First-principles data

r²SCAN run on HfCrAl5 (space group P4/mmm) finished: plasma frequency = 5.14 eV, √⟨v_F²⟩ = 6.91 ×10⁵ m/s, bulk resistivity × electron mean free path = 13.5 ×10⁻¹⁶ Ω m², minimum plasma frequency = 4.99 eV, largest principal plasma frequency = 5.44 eV, resistivity scaling figure of merit ρλ for the best axis = 12.1 ×10⁻¹⁶ Ω m²
r²SCAN run on Ni2PdZn8 (space group C2/m) finished: plasma frequency = 6.04 eV, √⟨v_F²⟩ = 8.49 ×10⁵ m/s, bulk resistivity × electron mean free path = 11.9 ×10⁻¹⁶ Ω m², minimum plasma frequency = 5.25 eV, largest principal plasma frequency = 6.79 eV, resistivity scaling figure of merit ρλ for the best axis = 9.85 ×10⁻¹⁶ Ω m²
r²SCAN run on LaIrBN (space group P4/nmm) finished: plasma frequency = 3.25 eV, √⟨v_F²⟩ = 5.15 ×10⁵ m/s, bulk resistivity × electron mean free path = 26.2 ×10⁻¹⁶ Ω m², minimum plasma frequency = 3.12 eV, largest principal plasma frequency = 3.31 eV, resistivity scaling figure of merit ρλ for the best axis = 24.1 ×10⁻¹⁶ Ω m²
r²SCAN run on La2IrZn3Ga4 (space group P-4m2) finished: plasma frequency = 4.25 eV, √⟨v_F²⟩ = 5.09 ×10⁵ m/s, bulk resistivity × electron mean free path = 15.7 ×10⁻¹⁶ Ω m², minimum plasma frequency = 3.94 eV, largest principal plasma frequency = 4.40 eV, resistivity scaling figure of merit ρλ for the best axis = 14.9 ×10⁻¹⁶ Ω m²
r2SCAN+rVV10 run on ordered La3PtSe1.5S0.5 (space group C2/m) finished: plasma frequency = 1.86 eV, √⟨v_F²⟩ = 2.28 ×10⁵ m/s, bulk resistivity × electron mean free path = 36.4 ×10⁻¹⁶ Ω m², minimum plasma frequency = 1.48 eV, largest principal plasma frequency = 2.23 eV, resistivity scaling figure of merit ρλ for the best axis = 27.7 ×10⁻¹⁶ Ω m²
r2SCAN+U run on GdNi2O4 (space group Fd-3m) finished: plasma frequency = 1.53 eV, √⟨v_F²⟩ = 1.36 ×10⁵ m/s, bulk resistivity × electron mean free path = 33.3 ×10⁻¹⁶ Ω m², spin polarization of the current = 100 %
r²SCAN run on Ca3Ir2Zn9 (space group Immm) finished: plasma frequency = 3.77 eV, √⟨v_F²⟩ = 4.76 ×10⁵ m/s, bulk resistivity × electron mean free path = 17.9 ×10⁻¹⁶ Ω m², minimum plasma frequency = 2.75 eV, largest principal plasma frequency = 4.89 eV, resistivity scaling figure of merit ρλ for the best axis = 11.3 ×10⁻¹⁶ Ω m²
r2SCAN+rVV10 run on Y3BiSb2 (space group Immm) finished: plasma frequency = 2.22 eV, √⟨v_F²⟩ = 7.09 ×10⁵ m/s, bulk resistivity × electron mean free path = 72.2 ×10⁻¹⁶ Ω m², minimum plasma frequency = 2.21 eV, largest principal plasma frequency = 2.23 eV, resistivity scaling figure of merit ρλ for the best axis = 71.0 ×10⁻¹⁶ Ω m²
r2SCAN+rVV10 run on SrBi2Sb (space group P4/mmm) finished: plasma frequency = 6.75 eV, √⟨v_F²⟩ = 10.9 ×10⁵ m/s, bulk resistivity × electron mean free path = 12.3 ×10⁻¹⁶ Ω m², minimum plasma frequency = 6.59 eV, largest principal plasma frequency = 7.07 eV, resistivity scaling figure of merit ρλ for the best axis = 11.2 ×10⁻¹⁶ Ω m²
r²SCAN run on RhPd2Zn5 (space group I4/mmm) finished: plasma frequency = 5.52 eV, √⟨v_F²⟩ = 8.26 ×10⁵ m/s, bulk resistivity × electron mean free path = 13.8 ×10⁻¹⁶ Ω m², minimum plasma frequency = 5.51 eV, largest principal plasma frequency = 5.52 eV, resistivity scaling figure of merit ρλ for the best axis = 13.7 ×10⁻¹⁶ Ω m²
r²SCAN run on Ti3IrAl2C (space group Fd-3m) finished: plasma frequency = 1.32 eV, √⟨v_F²⟩ = 1.33 ×10⁵ m/s, bulk resistivity × electron mean free path = 42.7 ×10⁻¹⁶ Ω m²
r²SCAN run on Rh2BiSb (space group P21/c) finished: plasma frequency = 4.12 eV, √⟨v_F²⟩ = 5.47 ×10⁵ m/s, bulk resistivity × electron mean free path = 17.1 ×10⁻¹⁶ Ω m², minimum plasma frequency = 3.69 eV, largest principal plasma frequency = 4.55 eV, resistivity scaling figure of merit ρλ for the best axis = 13.7 ×10⁻¹⁶ Ω m²
r²SCAN run on Sc2RuPt (space group P4/mmm) finished: plasma frequency = 4.35 eV, √⟨v_F²⟩ = 7.04 ×10⁵ m/s, bulk resistivity × electron mean free path = 20.2 ×10⁻¹⁶ Ω m², minimum plasma frequency = 3.94 eV, largest principal plasma frequency = 5.06 eV, resistivity scaling figure of merit ρλ for the best axis = 16.1 ×10⁻¹⁶ Ω m²
r²SCAN run on Nb6Mo5Ir (space group Immm) finished: plasma frequency = 5.63 eV, √⟨v_F²⟩ = 6.12 ×10⁵ m/s, bulk resistivity × electron mean free path = 10.1 ×10⁻¹⁶ Ω m², minimum plasma frequency = 5.38 eV, largest principal plasma frequency = 5.93 eV, resistivity scaling figure of merit ρλ for the best axis = 9.49 ×10⁻¹⁶ Ω m²
r²SCAN run on Sc6RhSb2 (space group P-62m) finished: plasma frequency = 2.03 eV, √⟨v_F²⟩ = 2.58 ×10⁵ m/s, bulk resistivity × electron mean free path = 32.5 ×10⁻¹⁶ Ω m², minimum plasma frequency = 1.43 eV, largest principal plasma frequency = 2.86 eV, resistivity scaling figure of merit ρλ for the best axis = 16.8 ×10⁻¹⁶ Ω m²
r²SCAN run on Nb5VW4 (space group P4/mmm) finished: plasma frequency = 5.36 eV, √⟨v_F²⟩ = 4.87 ×10⁵ m/s, bulk resistivity × electron mean free path = 9.29 ×10⁻¹⁶ Ω m², minimum plasma frequency = 4.20 eV, largest principal plasma frequency = 5.86 eV, resistivity scaling figure of merit ρλ for the best axis = 7.77 ×10⁻¹⁶ Ω m²